Simulation summary

Within HSE06 on r²SCAN geometries, an H atom (of a hydroxyl; nearest O at 0.974 and 2.00 Å; its O has In at 2.15 Å (which has 5 O), In at 2.17 Å (5 O)) at interstitial H (charge -1; as a hydroxyl; nearest metals In at 2.6 Å, In at 2.7 Å, In at 2.9 Å, In at 3.2 Å and In at 3.2 Å) in a-In<sub>2</sub>O<sub>3</sub> (remark: such values missed their lab check, which had only other elements; a learned potential made the glass; metals trap two of the electrons, and in HSE06 such forms are almost never as stable as charge +1; includes a lasting rearrangement of the glass) is found to have a quadrupole coupling C_Q of ²H of 0.273 MHz and a field-gradient asymmetry η of 0.07. An H atom (neighbours Zn at 1.67 Å (which has 3 O), Zn at 1.74 Å (4 O), Zn at 2.22 Å (4 O); nearest O at 2.41 and 2.65 Å) at interstitial H (charge -1; as H on metal; nearest metals Zn at 1.7 Å, Zn at 1.7 Å, Zn at 2.2 Å, Zn at 2.8 Å and Zn at 3.4 Å) in amorphous Ga-Zn oxide (Ga:Zn = 1:5) was studied in r2SCAN (remark: such values missed their lab check, which had only other elements; a learned potential made the glass; usually not the lowest form at this charge), where its quadrupole coupling C_Q of ²H equals 0.052 MHz and its field-gradient asymmetry η equals 0.26. An H atom (neighbours In at 2.01 Å (which has 5 O), In at 2.02 Å (4 O), In at 2.41 Å (5 O); nearest O at 2.80 and 2.81 Å) at an O vacancy holding one H (charge -1; as H on metal; the missing O was bonded to 3 In; nearest metals In at 2.0 Å, In at 2.1 Å, In at 2.3 Å, In at 3.1 Å and In at 3.3 Å) in amorphous In-Ga-Zn oxide (In:Ga:Zn = 4:1:1) was studied in HSE06 on r²SCAN geometries (remark: such values missed their lab check, which had only other elements; a learned potential made the glass; metals trap two of the electrons, and in HSE06 such forms are almost never as stable as charge +1; includes a lasting rearrangement of the glass), where its quadrupole coupling C_Q of ²H equals 0.042 MHz and its field-gradient asymmetry η equals 0.43. An H atom (of a hydroxyl; nearest O at 0.971 and 2.31 Å; its O has Zn at 1.99 Å (which has 4 O), Zn at 1.99 Å (4 O), In at 2.49 Å (4 O)) at interstitial H (charge -1; as a hydroxyl; nearest metals Zn at 2.4 Å, Zn at 2.4 Å, In at 2.6 Å, In at 2.7 Å and Ga at 3.1 Å) in In-Ga-Zn oxide (amorphous, 5:1:6 metal atomic ratio) was studied in r2SCAN (remark: such values missed their lab check, which had only other elements; a learned potential made the glass; it may ionize in a larger cell; metals trap two of the electrons, and in HSE06 such forms are almost never as stable as charge +1), where its quadrupole coupling C_Q of ²H equals 0.286 MHz and its field-gradient asymmetry η equals 0.06. Within HSE06 on r²SCAN geometries, an H atom (neighbours Ga at 1.60 Å (which has 3 O), Zn at 1.62 Å (3 O); nearest O at 2.53 and 2.55 Å) at an O vacancy holding one H (charge +1; as H on metal; the missing O was bonded to 1 In, 1 Ga and 2 Zn; nearest metals Ga at 1.9 Å, Zn at 2.3 Å, In at 2.5 Å, Zn at 2.6 Å and Ga at 3.2 Å) in In-Ga-Zn oxide (amorphous, 3:2:1 metal atomic ratio) (remark: such values missed their lab check, which had only other elements; a learned potential made the glass; includes a lasting rearrangement of the glass) is found to have a quadrupole coupling C_Q of ²H of 0.091 MHz and a field-gradient asymmetry η of 0.44. An H atom (neighbours Zn at 1.61 Å (which has 3 O), Zn at 1.67 Å (3 O); nearest O at 2.67 and 2.82 Å) at an O vacancy holding two H (charge 0; as two H on metals; the missing O was bonded to 2 Ga and 1 Zn; nearest metals Ga at 1.7 Å, Ga at 2.9 Å, Ga at 3.1 Å, Zn at 3.6 Å and Ga at 3.7 Å) in amorphous Ga-Zn oxide (Ga:Zn = 1:1) was studied in LAK on r²SCAN geometries (remark: such values missed their lab check, which had only other elements; a learned potential made the glass; includes a lasting rearrangement of the glass; the sign means little, as η is near 1), where its quadrupole coupling C_Q of ²H equals -0.050 MHz and its field-gradient asymmetry η equals 0.97. Within HSE06 on r²SCAN geometries, an H atom (neighbours Zn at 1.57 Å (which has 4 O); nearest O at 2.74 and 2.77 Å) at interstitial H (charge -1; as H on metal; nearest metals Zn at 1.6 Å, Ga at 2.9 Å, In at 3.0 Å, Zn at 3.0 Å and In at 3.5 Å) in In-Ga-Zn oxide (amorphous, 2:1:2 metal atomic ratio) (remark: such values missed their lab check, which had only other elements; a learned potential made the glass; usually not the lowest form at this charge) is found to have a quadrupole coupling C_Q of ²H of 0.063 MHz and a field-gradient asymmetry η of 0.03. Within LAK on r²SCAN geometries, an H atom (of a hydroxyl; nearest O at 0.980 and 1.78 Å; its O has Zn at 2.01 Å (which has 4 O), In at 2.24 Å (4 O)) at interstitial H (charge -1; as a hydroxyl; nearest metals Zn at 2.5 Å, Zn at 2.6 Å, In at 2.7 Å, In at 2.8 Å and In at 3.1 Å) in In-Ga-Zn oxide (amorphous, 1:3:6 metal atomic ratio) (remark: such values missed their lab check, which had only other elements; a learned potential made the glass; metals trap two of the electrons, and in HSE06 such forms are almost never as stable as charge +1) is found to have a quadrupole coupling C_Q of ²H of 0.241 MHz and a field-gradient asymmetry η of 0.04. An H atom (neighbours Zn at 1.64 Å (which has 3 O), Zn at 1.68 Å (3 O); nearest O at 2.48 and 2.58 Å) at interstitial H (charge -1; as H on metal; nearest metals Zn at 1.6 Å, Zn at 1.7 Å, Zn at 2.7 Å, In at 2.9 Å and Zn at 3.2 Å) in amorphous In-Zn oxide (In:Zn = 1:3) was studied in LAK on r²SCAN geometries (remark: such values missed their lab check, which had only other elements; a learned potential made the glass; usually not the lowest form at this charge; includes a lasting rearrangement of the glass), where its quadrupole coupling C_Q of ²H equals 0.055 MHz and its field-gradient asymmetry η equals 0.68. An H atom (neighbours In at 1.86 Å (which has 4 O), In at 1.94 Å (4 O); nearest O at 2.80 and 2.86 Å) at an O vacancy holding one H (charge -1; as H on metal; the missing O was bonded to 4 In; nearest metals In at 2.0 Å, In at 2.4 Å, Zn at 2.6 Å, In at 2.8 Å and In at 2.8 Å) in In-Ga-Zn oxide (amorphous, 10:1:1 metal atomic ratio) was studied in r2SCAN (remark: such values missed their lab check, which had only other elements; a learned potential made the glass; it may ionize in a larger cell; metals trap two of the electrons, and in HSE06 such forms are almost never as stable as charge +1; includes a lasting rearrangement of the glass), where its quadrupole coupling C_Q of ²H equals 0.067 MHz and its field-gradient asymmetry η equals 0.12. Within LAK on r²SCAN geometries, an H atom (of a hydroxyl; nearest O at 0.997 and 1.74 Å; its O has Zn at 2.01 Å (which has 4 O), Zn at 2.05 Å (4 O), In at 2.42 Å (5 O)) at an O vacancy holding two H (charge +2; as one H on metal and a hydroxyl; the missing O was bonded to 2 In and 2 Zn; nearest metals In at 2.1 Å, In at 2.2 Å, Zn at 2.6 Å, Zn at 3.1 Å and Zn at 3.2 Å) in In-Ga-Zn oxide (amorphous, 2:1:3 metal atomic ratio) (remark: such values missed their lab check, which had only other elements; a learned potential made the glass) is found to have a quadrupole coupling C_Q of ²H of 0.200 MHz and a field-gradient asymmetry η of 0.02. Within HSE06 on r²SCAN geometries, an H atom (neighbours Zn at 1.63 Å (which has 3 O), Ga at 1.79 Å (4 O); nearest O at 2.47 and 2.49 Å) at interstitial H (charge -1; as H on metal; nearest metals Zn at 1.6 Å, Ga at 1.8 Å, In at 3.1 Å, In at 3.3 Å and In at 3.3 Å) in In-Ga-Zn oxide (amorphous, 3:1:1 metal atomic ratio) (remark: such values missed their lab check, which had only other elements; a learned potential made the glass; usually not the lowest form at this charge) is found to have a quadrupole coupling C_Q of ²H of 0.069 MHz and a field-gradient asymmetry η of 0.34. Within HSE06 on r²SCAN geometries, an H atom (neighbours In at 1.90 Å (which has 5 O), In at 1.97 Å (6 O); nearest O at 2.48 and 2.53 Å) at interstitial H (charge -1; as H on metal; nearest metals In at 1.9 Å, In at 2.0 Å, Ga at 3.0 Å, Ga at 3.2 Å and In at 3.4 Å) in amorphous In-Ga-Zn oxide (In:Ga:Zn = 2:3:1) (remark: such values missed their lab check, which had only other elements; a learned potential made the glass; the structure isn't a minimum in HSE06; usually not the lowest form at this charge) is found to have a quadrupole coupling C_Q of ²H of 0.041 MHz and a field-gradient asymmetry η of 0.66. Within LAK on r²SCAN geometries, an H atom (of a hydroxyl; nearest O at 1.020 and 1.59 Å; its O has In at 2.26 Å (which has 5 O), In at 2.26 Å (6 O), In at 2.30 Å (5 O)) at interstitial H (charge +1; as a hydroxyl; nearest metals In at 2.6 Å, In at 2.6 Å, In at 2.6 Å, In at 2.8 Å and Zn at 2.8 Å) in amorphous InZnO_x (In/Zn = 5/1) (remark: such values missed their lab check, which had only other elements; a learned potential made the glass; includes a lasting rearrangement of the glass) is found to have a quadrupole coupling C_Q of ²H of 0.145 MHz and a field-gradient asymmetry η of 0.06. Within LAK on r²SCAN geometries, an H atom (neighbours Ga at 1.65 Å (which has 4 O), Ga at 1.80 Å (5 O); nearest O at 2.23 and 2.36 Å) at interstitial H (charge -1; as H on metal; nearest metals Ga at 1.7 Å, Ga at 1.8 Å, Ga at 2.6 Å, Ga at 2.9 Å and Ga at 3.2 Å) in a-Ga<sub>2</sub>O<sub>3</sub> (remark: such values missed their lab check, which had only other elements; a learned potential made the glass; usually not the lowest form at this charge) is found to have a quadrupole coupling C_Q of ²H of 0.085 MHz and a field-gradient asymmetry η of 0.03. Within HSE06 on r²SCAN geometries, an H atom (of a hydroxyl; nearest O at 0.973 and 2.04 Å; its O has Zn at 2.03 Å (which has 4 O), Ga at 2.09 Å (5 O), Zn at 2.09 Å (4 O)) at interstitial H (charge +1; as a hydroxyl; nearest metals Ga at 2.3 Å, Zn at 2.5 Å, Zn at 2.5 Å, Ga at 2.9 Å and Ga at 3.1 Å) in amorphous Ga-Zn oxide (Ga:Zn = 2:1) (remark: such values missed their lab check, which had only other elements; a learned potential made the glass) is found to have a quadrupole coupling C_Q of ²H of 0.278 MHz and a field-gradient asymmetry η of 0.03.